{"formula": "polar o-ZrO₂ with 6.25% of the cations replaced by Gd and 1.56% of the O sites left vacant as compensation", "case": "clamped to the polar phase's (111) plane at -1% biaxial strain, in its own lowest orientation, one quasi-random Zr30Gd2O63 cell", "xc": "DFT-PBEsol", "remark": "not checked against measurements", "ΔE relative to the polar Pca2_1 film [meV per formula unit]": -0.7}
{"formula": "bare Mo(110) surface", "case": "reaction SiH3(NiPr2) → SiH2(NiPr2)* + H* (SiH3(NiPr2) = (diisopropylamino)silane) at a full inhibitor layer of butanethiol (bound by BuSH → C4H9S* + ½ H2; 5.9 per nm²), less one molecule per cell,, 1.54 nm² cell, gas at 10 Pa", "xc": "transition-state theory on r2SCAN+rVV10", "remark": "not checked against measurements; from a constrained structure, not a true saddle; other bonds change too; the top may be a constrained point on the way into the layer; with estimated vibrations", "log10 of the net turnover frequency in s⁻¹ at 150 °C, neglecting competing reactions": -11.4, "log10 of the net turnover frequency in s⁻¹ at 250 °C, neglecting competing reactions": -9.6, "log10 of the net turnover frequency in s⁻¹ at 350 °C, neglecting competing reactions": -8.3}
{"formula": "HfO₂", "sg": "P2₁/c", "case": "baddeleyite structure, axes a < b < c, β = 100°, in compression along [001], other stresses relaxed", "xc": "DFT-r2SCAN", "remark": "the structure may change to another form before the highest stress; past the first instability in r2SCAN", "transverse strain ε_[010] under an applied compressive strain of 26% [%]": 6.9, "transverse strain ε_[010] under an applied compressive strain of 27% [%]": 7.8, "transverse strain ε_[010] under an applied compressive strain of 28% [%]": 8.7, "transverse strain ε_[010] under an applied compressive strain of 30% [%]": 10.3}
{"formula": "interstitial H in amorphous In-Zn oxide (In:Zn = 5:1)", "case": "174-atom sample no. 4", "xc": "HSE06 (relaxed in HSE06)", "remark": "a learned potential made the glass; not checked against measurements; the RPA puts such levels lower in energy", "(+1/-1) CTL below the CBM (minimum-energy site for each charge, hydridic H only at -1) [eV]": -1.31}